Q: What does r2SCAN on HSE06 geometries give for Ga-site Ag (Ag_{Ga}) in IGZO (P2/m, monoclinic) (Ga and Zn ordered in rows, charge +1, spin 1/2, about Cs symmetry, nucleus: Ag with 5 O at 1.97 to 2.25 Å, part of the defect, 2.25 Å from the atom with the most spin) (remark: transition-metal guests' couplings missed their lab check; the orbital term is left out, and may be large)?
A: The (A_∥ − A_iso)/2 for ¹⁰⁷Ag is -10.7 MHz.